First-principles data

Compound	Space group	System	Theory	Result
La2MnO10Ti3	I-4m2, no. 119	-	DFT (PBEsol)	volumetric mass density 5.380 g/cm³; average nearest-neighbor distance 1.975 Å; lattice parameter a 3.823 Å; lattice constant c 26.88 Å; average distance from the Mn site to its 4 nearest neighbors 2.057 Å
Ge2HfSi2Ti3	Pm, no. 6	-0.75% biaxial strain parallel to (001)	DFT (PBEsol)	mean atomic volume 16 Å³/atom